Simulation summary

When the band of the Ru-C stretch of C bonded to Ni, O and Ru (mixed with the motion of the slab's own bonds; skeletal bend at Ni bonded to three C and three Ru; 2 modes per cell) at the reacting site after the step Ni(CO)4 → Ni(CO)3* + CO* on uncovered (0001) face of ruthenium (1.0 nm² cell) is calculated with PBEsol (remark: the product may have lower forms), the mean length of the stretching bonds is 1.940 Å. We ran r2SCAN+rVV10 on a loss peak (mostly the bend of CH bonded to two C and Hf) in the infrared difference spectrum (after less before, reacting groups only, field normal to the surface, 20 cm-1 line width) of the step O-Hf(C5H5)(OH)2* + H2O → O-Hf(OH)3* + CpH (earlier: HfCp(NMe2)3 binds at O-H and loses NMe2 as HNMe2, then H2O replaces the grafted group's NMe2 with OH, releasing HNMe2 (twice)) on α-cristobalite SiO$_{2}$(101) slab bearing 4.9 single silanols (≡Si-OH) per square nanometer of surface (1.6 nm² cell) (remark: not checked against measurements; the product may have lower forms) and found that its infrared intensity lost (per cell, as that of one line of the same height) is 1.0 km/mol. We ran RPBE on the Co monomer on Cu(100) with a quarter of the first-layer atoms replaced by Ir (remark: not checked against measurements; the adatom is partly embedded, or the surface buckles under it; the added element's arrangement is assumed) and found that its hopping diffusion barrier in the easiest direction is 0.478 eV. When polar orthorhombic (Pca21) ZrO2 with Mg on 3.12% of the cation sites, compensating vacancies on 1.56% of the O sites and uncompensated vacancies on 1.56% of the O sites (stress-free, one quasi-random Zr31MgO62 cell, uniform polarization reversal through the tetragonal structure) is calculated with r2SCAN+rVV10, the volume per cation site (at the transition state) is 33.84 Å³ and the computed band gap (at the transition state) is 1.67 eV. We ran rev-vdW-DF2 on substitutional Pt on one Al site 5.7 Å below the Al-terminated NiAl(100) surface and found that its height of Pt above the clean surface's top atoms is -5.66 Å, its displacement of Pt from the lattice site is 0.06 Å, its distance from Pt to the nearest Ni is 2.60 Å, its distance from Pt to the nearest Al is 2.74 Å, its Bader charge of Pt is -1.27 e and its largest displacement of a host atom is 0.16 Å. We ran r²SCAN on hydrogen in an interstitial position (H$_\text{i}$) in cubic O$_{3}$Y$_{2}$ (space group Ia-3) (net spin 0 μB at charge +1 and 1 μB at charge 0) (remark: one charge is never the lowest (negative U); such values missed their lab check) and found that its relaxation energy (charge +1, from the geometry of charge 0) is 1.30 eV, its Huang Rhys factor (charge +1, from the geometry of charge 0) is 35, its effective phonon energy (charge +1, along the +1/0 configuration coordinate) is 32 meV and its effective phonon energy (charge 0, along the +1/0 configuration coordinate) is 32 meV. We ran HISS on Ti on Si's site in Si2N2O (space group Cmc21) (net spin 2 μB at charge -2 and 1 μB at charge -3, in a metastable form at charge -2) (remark: one charge is never the lowest (negative U)) and found that its mass-weighted displacement ΔQ between the charge states (-2/-3) is 1.70 amu^½ Å and its largest displacement of an atom between the charge states (-2/-3) is 0.25 Å. We ran LAK with a full core hole on r2SCAN geometries on an O atom (neighbours Ga at 2.00 Å (which has 4 O), In at 2.15 Å (5 O), In at 2.24 Å (6 O), In at 2.39 Å (6 O); 2.19 Å from the defect) at an O vacancy (charge +2; the missing O was bonded to 1 In and 3 Ga; nearest metals Ga at 2.2 Å, Ga at 2.3 Å, Ga at 2.3 Å, In at 2.7 Å and Ga at 3.0 Å) in indium gallium oxide (amorphous, 1 In per 1 Ga) (1 eV broadening, energy scale calibrated to ZnO's measured peak) (remark: not checked against measurements; a learned potential made the glass) and found that its peak cross-section of the O K-edge absorption (1st of 3 peaks) is 1.39 Mb, its peak cross-section of the O K-edge absorption (2nd of 3 peaks) is 0.49 Mb and its peak cross-section of the O K-edge absorption (3rd of 3 peaks) is 0.74 Mb. We ran r2SCAN with semicore states on a Zn atom (bonded to 4 O at 1.91 to 1.97 Å) in amorphous indium gallium zinc oxide with an atomic ratio of In:Ga:Zn = 2:1:3 (defect-free, quenched sample 4) (remark: such values missed their lab check; a learned potential made the glass) and found that its quadrupole coupling C_Q of ⁶⁷Zn is -20.4 MHz. We ran PBEsol on HSE06 geometries on Mn on Ge's site in rutile GeO2 (space group P42/mnm) (charge 0, spin 3/2, about D2h symmetry, nucleus: O with 3 Ge at 1.88 to 1.91 Å, 3.93 Å from the atom with the most spin, mean of 8 alike) and found that its isotropic ¹⁷O hyperfine coupling a is -0.39 MHz, its axial ¹⁷O hyperfine coupling b (A∥ = a + 2b) is -0.29 MHz, its quadrupole coupling eQVzz/h of ¹⁷O is 7.79 MHz and its net spin on the atom (in its Voronoi cell) is 0.002 electrons. When the (10-10) surface of C (space group P6$_{3}$/mmc) (graphitic structure, 17.0 Å slab, relaxed in the 1×1 cell, a cut that shares one atomic plane's atoms between the two sides, for the C atom 1.92 Å below the outermost atom) is calculated with r2SCAN+rVV10 (remark: may depend on the slab's thickness; the clean faces are a reconstruction, which may need heat to form), the outward displacement from the bulk site is -0.01 Å, the lateral displacement from the bulk site is 0.21 Å, the Bader charge is 0.06 e and the shortest C-C distance is 1.419 Å. We ran HSE06 (relaxed in HSE06) + transition-state theory with r2SCAN prefactors on interstitial H in amorphous In2O3 (in cells of 150 atoms) (mean over sites) (remark: a learned potential made the glass; not checked against measurements; in r2SCAN it would probably ionise first at most sites; a larger cell would probably lower r2SCAN's barrier at most sites) and found that its log10 of the lowest-barrier hop's rate per second (charge -1, H moves among the metals, at 100 °C) is 2.3, its log10 of the lowest-barrier hop's rate per second (charge -1, H moves among the metals, at 250 °C) is 5.4 and its log10 of the lowest-barrier hop's rate per second (charge -1, H moves among the metals, at 400 °C) is 7.2. When diffusion of interstitial nitrogen in AlCTi$_{2}$ (space group P6$_{3}$/mmc) is calculated with PBEsol on rescaled r2SCAN geometries (remark: not checked against measurements; reaching this path from the most stable site may cost more), the migration barrier for diffusion within the (001) plane (without zero-point energy) is 1.28 eV and the migration barrier for diffusion within the (001) plane (with zero-point energy from r2SCAN) is 1.26 eV. We ran HSE06 (partly with r2SCAN force constants) + T-matrix and Boltzmann transport on substitutional calcium on the carbon site (Ca$_\text{C}$) in 3C-CSi (space group F-43m) (charge +2, Ca relaxed off the site, no free-carrier scattering, 1e20 defects/cm³) (remark: the same calculation in r2SCAN missed its lab check on dopants that give free carriers; the defect's scattering is probably a little low; from a small supercell, whose images affect the defect strongly) and found that its mean phonon-defect scattering rate (2 THz) is 0.86 ns⁻¹, its mean phonon-defect scattering rate (3 THz) is 15 ns⁻¹, its mean phonon-defect scattering rate (4 THz) is 350 ns⁻¹, its mean phonon-defect scattering rate (6 THz) is 120 ns⁻¹, its mean phonon-defect scattering rate (8 THz) is 180 ns⁻¹ and its mean phonon-defect scattering rate (12 THz) is 170 ns⁻¹. We ran rev-vdW-DF2 on Cu(dmap)2(ads) → Cu(CH$_{3}$N(CH$_{3}$)CH$_{2}$C(CH$_{3}$)O)(dmap)(ads) + H(ads) on θ-CuAl$_{2}$(001) with Al termination and 2.7 CH$_{3}$CH(CH$_{2}$)CH$_{3}$/nm² preadsorbed (1.83 nm² cell, dmap: 1-dimethylamino-2-propoxide) (remark: the surface itself rearranges; the search may have missed a lower arrangement of the layer) and found that its C-H distance in the transition state (breaking bond) is 1.92 Å, its magnitude of the transition state's imaginary frequency (rigid slab) is 399 cm-1, its net Bader charge on the adsorbate in the transition state is -2.75 e and its zero-point correction to the forward barrier is -0.21 eV. We ran rev-vdW-DF2 on CH$_{3}$CH$_{2}$I* → CH$_{3}$CHI* + H* on Ir(111) precovered with 7.8 Cl/nm² (1.03 nm² cell) (remark: this method missed its lab check on clean surfaces' barriers; the barrier may be too high, as the path starts above the reactants' lowest state; the layer rearranges into a higher form than its reference, and a lower one may exist; the search may have missed a lower arrangement of the layer) and found that its activation barrier from the adsorbed reactant is 1.50 eV, its reverse activation barrier from the separately adsorbed products is 0.79 eV, its energy of the transition state relative to the gas-phase reactant is 1.03 eV and its energy of the transition state less that on the clean surface, both relative to the gas is 1.40 eV. When the gas-phase reaction MoOF4 + Si(OCH3)(OSiH3)3 → Mo(OSi(OSiH3)3)(CH3O)F4 (second reactant: a molecular model of a methoxy group; surface modeled: silica) is calculated with r2SCAN-D4//ωB97X-D3(BJ) (ωB97X-V for some structures) (remark: not checked against measurements), the reaction enthalpy at 298 K is -45.9 kJ/mol. We ran r2SCAN+rVV10//rev-vdW-DF2 on cyclo[CH(SiCl$_{2}$)CHCHCHCH](ads) → C5H5(ads) + SiCl$_{2}$(ads) over Si-terminated Mo$_{5}$Si$_{3}$ (110) (remark: not checked against measurements) and found that its reaction energy (each species adsorbed separately) is 0.37 eV. We ran rev-vdW-DF2 on TaF$_{5}$* → TaF$_{4}$* + F* on Si-terminated TaSi$_{2}$(10-12) with 15.7 Si/nm² preadsorbed (1.53 nm² cell) (remark: this method missed its lab check on clean surfaces' barriers; the surface itself rearranges; the layer rearranges into a lower form than its reference; an adsorbed state may be short-lived; the layer has a lower arrangement that the search missed; the layer is metastable) and found that its activation barrier from the adsorbed reactant is 0.10 eV. When Hf$_{0.5}$Zr$_{0.5}$O$_{2}$:Gd,F (antipolar Pbca, Gd = 12.5% of cations, F = 6.25% of anions) (stress-free, one quasi-random Hf14Zr14Gd4O60F4 cell) is calculated with r2SCAN+rVV10, the effective coordination number of Gd is 6.9, the mean bond length of Gd is 2.289 Å, the effective coordination number of Hf is 6.8, the mean bond length of Hf is 2.137 Å, the effective coordination number of Zr is 6.7 and the mean bond length of Zr is 2.149 Å. When a defect pair of a gallium vacancy and substitutional silicon on the gallium site (V$_\text{Ga}$–Si$_\text{Ga}$) in 3C-GaP (charge +1, spin 3/2, about Cs symmetry, nucleus: P with 3 Ga at 2.35 to 2.36 Å, with the most spin) is calculated with HSE06 (remark: the ground state is unsure; the isotropic part lacks core polarization), the principal ³¹P hyperfine value (smallest in size) is 33.3 MHz, the principal ³¹P hyperfine value (middle in size) is 33.6 MHz and the principal ³¹P hyperfine value (largest in size) is 255 MHz. We ran r2SCAN+rVV10 on polar orthorhombic Hf$_{0.5}$Zr$_{0.5}$O$_{2}$ (space group Pca2_1) with 3.12% of the cations replaced by Y and 1.56% of the anions replaced by F (stress-free, one quasi-random Zr16Hf15YO63F cell) and found that its mean static permittivity (at fixed strain) is 22.8, its static permittivity along the long axis a (at fixed strain) is 19.9, its static permittivity along b (at fixed strain) is 24.4 and its static permittivity along the polar axis c (at fixed strain) is 23.9. We ran HSE06 on substitutional arsenic on the aluminum site (As$_\text{Al}$) in AlGa$_{3}$P$_{4}$ (space group P-43m) (an ordered alloy, with the pure elements as reservoirs) (remark: not checked against measurements) and found that its formation energy with Fermi level in mid gap is 3.31 eV, its most stable charge with Fermi level in mid gap is 1 e, its formation energy with Fermi level at valence band top (charge +2) is 1.23 eV, its formation energy with Fermi level at valence band top (charge +1) is 2.17 eV, its formation energy with Fermi level at valence band top (charge 0) is 3.53 eV and its formation energy with Fermi level at valence band top (charge -1) is 5.79 eV. We ran ωB97X-D3(BJ) on the reactant complex of the gas-phase protolysis Hf(N(CH3)2)4 + (CH3)3CNH2 → Hf((CH3)3CNH)(N(CH3)2)3 + HN(CH3)2 (singlet) and found that its Hf-N distance (bond that the reaction breaks) is 2.07 Å, its Hf-N Mayer bond order (bond that the reaction breaks) is 1.00, its H-N distance (bond that the reaction breaks) is 1.02 Å, its H-N Mayer bond order (bond that the reaction breaks) is 0.94, its Hf-N distance (bond that the reaction forms) is 2.52 Å and its Hf-N Mayer bond order (bond that the reaction forms) is 0.26.